Computed values

Calculations on the (010) surface of Fe4ZnGa in C2/m (6.0 Å film) with DFT (PBEsol) yield a magnetic moment per atom of 1.6 μB/atom.

Calculations on Co<sub>3</sub>PdNi<sub>2</sub> (11-20) in No. 187 (thickness t = 7.6 Å) with vdW-DF2 yield a magnetic moment per atom of 1.1 μB/atom.

Calculations on the (11-20) surface of CoAuIn in P3m1 (6.7 Å film) with DFT (r2SCAN) yield a magnetic moment per atom of 0.6 μB/atom.

Calculations on a (110)-oriented film of HfPdCu (approx. thickness 7 Å, Co instead of the outermost Cu) with DFT (PBEsol) yield a magnetic moment per atom of 0.2 μB/atom.

With DFT (PBEsol), we obtain for Mn<sub>2</sub>Rh<sub>3</sub>Si (010) in No. 65 (thickness t = 12.6 Å) a magnetic moment per atom of 1.4 μB/atom.

Calculations on H<sub>2</sub>MnOCl<sub>2</sub> in No. 62 with DFT (r2SCAN) yield a magnetic moment per atom of 0.8 μB/atom.

Calculations on a (10-10)-oriented film of Ti<sub>3</sub>In (approx. thickness 10 Å, Bi instead of the outermost In) with DFT (PBEsol) yield a magnetic moment per atom of 0.1 μB/atom.

With DFT (r2SCAN), we obtain for the (101) surface of Fe2Ir3Zn in P4/mmm (10.4 Å film) a magnetic moment per atom of 1.1 μB/atom.